r2SCAN run on monoclinic lutetium(III) oxide finished: r2SCAN-BTE phonon thermal conductivity at 300 K, maximised over all directions = 6.14 W/(m K)
r2SCANh run on trigonal LaHfSbO₆ (space group P312, No. 149) finished: mean atomic volume = 14.3 Å³/atom
r2SCAN run on rhombohedral calcium manganese oxide (Ca₄MnO₅) (space group R3̄m, No. 166) finished: bulk modulus B = 125 GPa
r2SCAN run on cubic intermetallic Ru₂TcGa (space group Fm3̄m, No. 225) finished: TDDFT reflectance at 58.4 nm = 20.1 %, TDDFT reflectance at 30.4 nm = 1.06 %, absorption length at 58.4 nm (TDDFT) = 6.1 nm, absorption length at 30.4 nm (TDDFT) = 13.0 nm
r2SCAN run on tetragonal intermetallic CaMg₂Au₄ (space group I4/mmm, No. 139) finished: shear modulus = 28 GPa, Young's modulus = 77 GPa
phonons alone in r2SCAN, at 300 K run on tetragonal intermetallic NdAg₈Zn₄ (space group I4/mmm, No. 139) finished: r2SCAN electron mean free path at 300 K = 9.0 nm
r2SCAN run on MgZnO2 (space group P3m1) finished: high-frequency dielectric constant ε∞ (r2SCAN) = 3.44
HSE06 run on corundum-type indium sesquioxide (space group R3̄c, No. 167) finished: calculated band gap = 2.80 eV; vs experiment: optical gap = 3.7 eV (corundum (α))